Simulation summary

Ga3Al5As8 (P3m1) (P3m1 order with 38% unlike pairs) was studied in HSE06@PBE, where its calculated minimum direct energy gap equals 1.708 eV.
monoclinic Se (P21/c, No. 14) (ε_biax = -1.5% in the (001) plane) was studied in PBEsol+D3(BJ), where its calculated minimum direct energy gap equals 1.134 eV. Experiment gives unstrained Se (β, P21/c) a band gap of 1.74 eV.
YAl5N6 (P-3m1, No. 164) (lattice fixed to that of YGa5N6) was studied in PBE0@PBE, where its calculated minimum direct energy gap equals 3.482 eV.
Within GGA-PBEsol, ordered Sn0.1Ge0.6Si0.3 (Cm, No. 8) (remark: doubtful: the gap is so narrow that the bands may be crossed or inverted) is found to have a calculated minimum direct energy gap of 0.397 eV.
Within PBE+D3(BJ), SnSSe (P3m1, No. 156) (lattice fixed to that of ZrSSe) is found to have a calculated minimum direct energy gap of 1.414 eV.
Within SCAN, In5GaP6 (P3m1) (+0.75% uniaxial strain along [0001]) is found to have a calculated minimum direct energy gap of 0.809 eV.
PbTi2SnO6 (P4/mmm, No. 123) (under 12 GPa pressure) was studied in HSE06 hybrid DFT, where its calculated minimum direct energy gap equals 2.164 eV.
Within RPBE, HfZrO4 (P-4m2) is found to have a calculated minimum direct energy gap of 4.345 eV.